Task: estimate the DFT-LDA result for SO₂ in Fm3̄m.
Answer: E − E(Aea2) 1265 meV per atom